Calculated properties

r²SCAN run on InSbO₄ [P2/c] finished: formation energy = -1.7 eV per atom
r²SCAN run on ThGe(PO₄)₂ [P1̄], NSP calculation finished: formation energy = -2.7 eV per atom